Computed values

Formula & Space group & System & Theory & Remark & ΔEf [eV] \\
\hline
rhombohedral La₆UO₁₂ (lanthanum uranium oxide) & R3̄, No. 148 & neutral La vacancy defect, 38-atom supercell, referenced to the pure elements & r2SCAN & - & 14.0 \\
monoclinic VMo₄Ge₃ (vanadium molybdenum germanide) & C2/c, No. 15 & neutral Mo vacancy defect, 32-atom supercell, referenced to the pure elements & LDA & doubtful: it includes the strain energy of another functional's geometry & 1.5 \\